Simulation summary

At the transition-state theory on r²SCAN+rVV10 level, the reaction Hf-O + NH3 → Hf-NH2 + H-O of one molecule with one Hf-O bond in amorphous-phase HfO2 (at one 2.04 Å bond picked as typical, with the attacked Hf bonded to 6 O, and the leaving O to 3 Hf at angles of 103° and 140° to the bond) (remark: not checked against measurements; a learned potential made the glass; other bonds change too; the search is unsure in glasses with a metal; the attacked bond doesn't fully break; counted from a lower form of the glass; no tunnelling or back reaction) shows a log10 of the rate per bond in s⁻¹ (in equilibrium with the gas at 1 bar, 400 °C) of -15.8 and a log10 of the rate per bond in s⁻¹ (in equilibrium with the gas at 1 bar, 900 °C) of -7.2.
At the hybrid DFT (HSE06) level, an interstitial B atom in diamond cubic silicon (net spin 1 μB at charge 0 and 0 μB at charge -1) (remark: one charge is never the lowest (negative U)) shows a transition level above valence band (0/-1) of 0.79 eV and a transition level below conduction band (0/-1) of 0.35 eV. Experimentally, Si (Fd-3m) has a defect level below the conduction band of 0.45 eV (single crystal, for B, acceptor (-/0), interstitial B, electron-irradiated, DLTS) and a defect level below the conduction band of 0.45 eV (for B, interstitial B, acceptor (-/0), negative-U, two-electron emission, DLTS).
At the BEEF-vdW on rescaled rev-vdW-DF2 geometries level, Mg substituting for one Cu atom at a depth of 1.8 Å in Cu(100) (remark: the same calculation in rev-vdW-DF2 missed its lab check on pure metals) shows a substitution energy (Mg taken from solid Mg, Cu returned to solid Cu) of -0.18 eV and a segregation energy (from the like site 5.4 Å deep, negative if this site is favored) of -0.01 eV.
According to DFT (r2SCAN), the 24 Ga atoms in melt-quenched amorphous InGaZnO4 (quench rate 3 K/ps) (defect-free, quenched sample 1) (remark: not checked against measurements; a learned potential made the glass) has a standard deviation over atoms of the initial-state Ga 1s shift of 0.16 eV, a lowest initial-state Ga 1s binding-energy shift (relative to their mean) of -0.33 eV and a highest initial-state Ga 1s binding-energy shift (relative to their mean) of 0.32 eV.
At the r²SCAN+rVV10 level, a shorted capacitor of polar (Pca21) Hf0.5Zr0.5O2 (001) between Mo(110) electrodes (8 cation planes thick, ordered alloy, bcc Mo strained to fit the film, abrupt single-domain model, polarization counted from cubic fluorite, polarized from bottom to top, with one O vacancy between cation planes 1 and 2 from the bottom, on a site that is threefold in the bulk, one per 79 Å², neutral cell, planes counted from the interface that the polarization points away from) (remark: not checked against measurements) shows a mean cation Bader charge in cation plane 7 of 2.66 e and a mean cation Bader charge in cation plane 8 of 2.26 e.
At the optB88-vdW//rev-vdW-DF2 level, the dissociation of adsorbed N2H4 into adsorbed NH2NH and H on Mo(110) with 2.3 preadsorbed Cp ligands per nm² (1.75 nm² cell) (remark: not checked against measurements) shows a reaction energy (each species adsorbed separately) of -1.43 eV.
At the r²SCAN + spin-orbit coupling + Boltzmann transport with a constant relaxation time level, delafossite CoPdO2 in R-3m (r2SCAN structure) (remark: the same calculation in r2SCAN missed its lab check on Hall coefficients for a constant mean free path; the mean Hall coefficient's sign depends on the scattering that is assumed; so anisotropic that a polycrystal's value can lie far from the mean; numerically unsure, as it hardly conducts in one direction) shows an ordinary weak-field Hall coefficient at 295 K (negative if electron-like) (field along a) of 6.70 ×10⁻¹⁰ m³/C, an ordinary weak-field Hall coefficient at 295 K (negative if electron-like) (field along c) of -2.53 ×10⁻¹⁰ m³/C and an ordinary weak-field Hall coefficient at 295 K (negative if electron-like) (averaged over directions) of 3.62 ×10⁻¹⁰ m³/C.
At the ωB97M-V/SMD//B3LYP-D4 with no outer waters level, the aqueous equilibrium [MoOF(OH)2(H2O)2] + HF ⇌ [MoOF2(OH)(H2O)2] + H2O (remark: not checked against measurements, and ωB97M-V/SMD's mean absolute error on binding constants is 8.1 log units; a structure keeps a stray imaginary mode) shows a log10 of the equilibrium constant at 25 °C of 5.7 and a standard Gibbs energy of reaction at 25 °C of -32.7 kJ/mol.
At the r²SCAN ΔSCF level, C on Si's site next to O on C's site in 4H-SiC in P63mc (4H polytype, charge +2, on the Si site with 4 C at 1.88 to 1.89 Å and the C site with 4 Si at 1.88 to 1.90 Å, atom: C with 3 C at 1.52 to 1.53 Å, part of the defect) (remark: such values missed their lab check) shows an initial-state part of the C 1s shift (relative to the mean over C's sites in the perfect crystal) of 4.63 eV.
According to rev-vdW-DF2, a 5-layer stack of MoS2 in AbA BcB AbA BcB AbA stacking (sites lettered from the bottom, anions in capitals) (remark: not checked against measurements) has a spacing between the facing atomic planes of layers 1 and 2 (from the bottom) of 3.018 Å, a spacing between the facing atomic planes of layers 2 and 3 (from the bottom) of 3.018 Å, a spacing between the facing atomic planes of layers 3 and 4 (from the bottom) of 3.018 Å and a spacing between the facing atomic planes of layers 4 and 5 (from the bottom) of 3.018 Å.
According to optB88-vdW//r²SCAN+rVV10, the reaction N-H* + Hf(MeCp)2Me(OMe) → N-Hf(MeCp)2Me* + MeOH (Hf(MeCp)2Me(OMe) = methoxo(methyl)bis(methylcyclopentadienyl)hafnium) on amorphous Si3N4 with 4.3 NH2 and 4.3 NH per nm² (1.16 nm² cell) (remark: r2SCAN+rVV10 missed its lab check on barriers; its edge-sharing tetrahedra may be unusually reactive; one patch of a glass that a learned potential made; the slab has a lower form) has an activation barrier (from the adsorbed state) of 1.00 eV and a transition-state energy (relative to the separated reactants) of -0.23 eV.
At the harmonic transition-state theory on optB88-vdW//rev-vdW-DF2 level, the surface reaction CF3CHO_ads → CF3CO_ads + H_ads on single-crystal Rh(111) (remark: the same calculation in rev-vdW-DF2 missed its lab check on barriers) shows a log10 of the forward rate constant in s⁻¹ (200 °C) of 10.4, a log10 of the forward rate constant in s⁻¹ (300 °C) of 10.8, a log10 of the forward rate constant in s⁻¹ (400 °C) of 11.1, a log10 of the backward rate constant in s⁻¹ (300 °C, per site at unit coverages) of 6.3 and a log10 of the reaction probability per collision from the gas (300 °C) of 0.0.
At the r²SCAN + T-matrix and Boltzmann transport level, C on Al's site in zinc-blende AlAs in F-43m (charge -1, no free-carrier scattering) (remark: this method missed its lab check on dopants that give free carriers; the defect's scattering is probably a little low) shows a lattice thermal conductivity at 300 K (1e17 defects/cm³) of 100 W/(m K), a lattice thermal conductivity at 300 K (1e18 defects/cm³) of 98.1 W/(m K), a lattice thermal conductivity at 300 K (1e19 defects/cm³) of 82.1 W/(m K), a lattice thermal conductivity at 300 K (1e20 defects/cm³) of 40.7 W/(m K) and a lattice thermal conductivity at 300 K (1e21 defects/cm³) of 13.3 W/(m K).
At the hybrid DFT (HSE06) level, a Si dangling bond (backed by three Si) with As in place of the Si near the interface of SiO2 on Si0.75Ge0.25(001) strained to Si (0.8 Å into the Si0.75Ge0.25 from interface 2) (remark: one site in one model; shallow levels aren't counted) shows a stable charge across the gap of Si0.75Ge0.25 of 0.00 e.
At the rev-vdW-DF2 level, O atom transfer from adsorbed CO2 to the Al-terminated θ-CuAl2(001) surface, leaving CO* (remark: the surface itself rearranges; the saddle is mainly another motion than the bond's breaking) shows a O-C distance in the transition state (breaking bond) of 1.45 Å, a magnitude of the transition state's imaginary frequency (rigid slab) of 51 cm-1, a net Bader charge on the adsorbate in the transition state of -1.77 e and a zero-point correction to the forward barrier of -0.03 eV.
At the LDA on r²SCAN geometries level, the (110) APB in zinc selenide in F-43m, no. 216 (after sliding sideways from the ideal structure, under 3% compressive strain along the plane's normal, counting the work against that constant stress) (remark: not checked against measurements) shows a fault energy of 1858 mJ/m².
At the binary-encounter-Bethe (BEB) theory on Hartree-Fock orbitals with an ωB97M-V threshold level, gaseous Zn(allyl) (name: (allyl)zinc) (remark: not checked against measurements) shows a total electron-impact ionization cross section at 8 eV of 0.194 Å², a total electron-impact ionization cross section at 10 eV of 0.887 Å², a total electron-impact ionization cross section at 12 eV of 1.63 Å², a total electron-impact ionization cross section at 15 eV of 2.89 Å², a total electron-impact ionization cross section at 20 eV of 5.07 Å² and a total electron-impact ionization cross section at 30 eV of 8.15 Å².
According to r²SCAN on r²SCAN+rVV10 geometries, a freestanding (100)-oriented antipolar Pbca ZrO2 thin film with a thickness of 6 cation layers (indexed on a 10.1 × 5.3 × 5.1 Å cell, with 2 NH3 taken up on each face per 27 Å² cell) (remark: not checked against measurements) has a surface energy (mean of both faces, relative to the crystal and free NH3 at 0 K) of 0.48 J/m2, an energy relative to the bulk monoclinic (P21/c) phase and free NH3 at 0 K of 174.8 meV per cation, an energy of the crystal that it was cut from relative to the bulk monoclinic (P21/c) phase of 39.8 meV per cation and an energy change from the bare film (per NH3 taken up, negative if favorable) of -1.164 eV.
At the r²SCAN+rVV10//rev-vdW-DF2 level, the (213) surface of Pt2Si in I4/mmm (outer planes as cut: Pt/Si/Pt/Pt at depths of 0.0/0.3/0.7/1.3 Å, axes: 4.0 × 4.0 × 6.0 Å) (remark: not checked against measurements) shows a surface energy of 1.84 J/m2.
At the PBE0-D3(BJ) level, gaseous Ag(dmamp) (dmamp: 1-dimethylamino-2-methyl-2-propoxo) shows a dipole moment of 4.85 D, a HOMO energy of -5.61 eV, a calculated HOMO-LUMO gap of 3.58 eV, a zero-point energy of 521.6 kJ/mol, a standard entropy at 298 K of 440 J/(mol K) and a harmonic wavenumber of the strongest infrared band of 2978 cm-1.
At the r²SCAN ΔSCF on r²SCAN+rVV10 geometries level, a surface O atom (bonded to Si, and to Ga of the adsorbate; 0.9 Å below the adsorbate-free surface's top heavy atom) beside reacted GaMe3 (split into C2H6Ga (on O) and CH3 (on Si)) on dried amorphous SiO2, with strained, exposed Si and 1.4 free OH per nm² (coverage 0.69 per nm²) (remark: its lab check passed, but had no case like this; one small patch, and a learned potential made the glass; the surface is metastable, as it has a lower form; other products may be lower) shows a core-level O 1s binding energy (from the vacuum level of the adsorbate-free surface, calibrated to one measured line) of 536.63 eV, a core-level O 1s binding-energy shift (relative to the substrate's own line) of -1.54 eV, an initial-state part of the O 1s shift (relative to the substrate's own line) of -1.05 eV and a final-state (screening) part of the O 1s shift (relative to the substrate's own line) of -0.49 eV.
According to LAK on r²SCAN geometries, Ge (Fd-3m) substitutionally doped with 1.4×10²¹ cm⁻³ Pb (3.12 at.%) (periodic array of neutral dopants, at the undoped r2SCAN lattice, no spin-orbit coupling, conduction band edge taken at L) (remark: the same calculation in HSE06 missed its lab check) has a calculated change in the band gap on doping (between the host-like band edges) of -0.093 eV.
At the hybrid DFT (HSE06) level, an O-vacancy defect near the SiO2–4H-SiC(11-20) interface (4.7 Å into the amorphous SiO2 from interface 2, at a site bonded to 2 Si, Fermi level at the VBM of 4H-SiC, against O2 molecules) (remark: one site in one model; not checked against measurements) shows a formation energy (charge +1) of 5.23 eV and a formation energy (charge 0) of 5.29 eV.
According to r²SCAN-D4//ωB97X-D3(BJ), gaseous TaO⁻ (triplet, anion of: tantalum monoxide) (remark: the singlet is spin-contaminated, so the true gap is probably about twice this) has an electronic energy of the singlet relative to the triplet of 0.04 eV.
According to HSE06 on r²SCAN+rVV10 geometries, a free-standing (10-10) film of 4 cation layers cut from wurtzite (P63mc) ZnO (bare) (remark: this method missed its lab check; the k-mesh can miss a band edge) has an ionisation energy (from the bulk band edge, mean of both faces) of 7.12 eV.
At the transition-state theory on optB88-vdW//r²SCAN+rVV10 level, the reaction Ru(tmm)(CO)3 → C7H5O3Ru* + H* (by C-H scission; Ru(tmm)(CO)3 = tricarbonyl(trimethylenemethane)ruthenium) at a full inhibitor layer of acetic acid (bound by AcOH → C2H3O2* + ½ H2; 6.8 per nm²) on bare Co(0001) (1.47 nm² cell, gas at 10 Pa) (remark: not checked against measurements; an unconfirmed saddle; assumes that the H is carried off; the inhibitors move aside, over an unknown barrier; with estimated vibrations) shows a log10 of the net rate per site in s⁻¹, ignoring competing reactions (150 °C) of -29.3, a log10 of the net rate per site in s⁻¹, ignoring competing reactions (250 °C) of -24.0 and a log10 of the net rate per site in s⁻¹, ignoring competing reactions (350 °C) of -20.3.
According to HISS, oxygen vacancy in amorphous In–Zn–O (In:Zn = 2:1) (168-atom sample no. 4) (remark: a learned potential made the glass; not checked against measurements) has a transition level below conduction band (+2/0, between each charge's most stable site) of -0.47 eV.
At the scalar-relativistic MP2 level, an isolated pair of neutral Zn and Ba atoms (lowest electronic state found, relative to the separate atoms) (remark: not checked against measurements) shows an interaction energy (2.8 Å apart) of 0.915 eV, an interaction energy (3 Å apart) of 0.674 eV and an interaction energy (3.25 Å apart) of 0.431 eV.
At the PBE0-D3(BJ)//ωB97X-D3(BJ) level, the gas-phase dissociation VBr4 → VBr3 + Br (remark: not checked against measurements) shows a bond dissociation energy at 0 K of 2.43 eV.
According to LAK on r²SCAN geometries, an O atom (bonded to 2 In and 2 Ga; 3.59 Å from the defect) at interstitial H (charge -1; as a hydroxyl; nearest metals Zn at 2.5 Å, Ga at 2.6 Å, In at 2.8 Å, In at 2.9 Å and In at 3.0 Å) in a-In–Ga–Zn–O with cation ratio In:Ga:Zn = 2:3:1 (remark: such values missed their lab check; a learned potential made the glass; metals trap two of the electrons, and in HSE06 such forms are almost never as stable as charge +1; includes a lasting rearrangement of the glass; the sign means little, as η is near 1) has a quadrupole coupling C_Q of ¹⁷O of -2.97 MHz.
At the r²SCAN+rVV10 level, MoO2Cl2 adsorbed on a full inhibitor layer of butylphosphonic acid (bound by BuPO3H2 → PC4H10O3* + ½ H2; 5.7 per nm²) on Ru (0001), bare (1.57 nm² cell) (remark: the adsorbed precursor is ionized, so this holds only at about one per cell; the reference layer relaxed to a lower form) shows a shortest distance from the molecule's O to an inhibitor's H of 2.40 Å, a height of the precursor's Mo above the undisturbed layer's top heavy atom of 1.3 Å and a net Bader charge of the adsorbed molecule of -0.44 e.
At the RPBE on rescaled r²SCAN geometries level, an isolated [100] wire in vacuum, 0.8 nm in diameter, of tungsten disilicide in I4/mmm, no. 139 (12 atoms per repeat, as W4Si8) (remark: not checked against measurements) shows an excess energy over the bulk crystal (0 K) of 1.027 eV/atom and an excess energy per nominal surface area (0 K) of 2.40 J/m².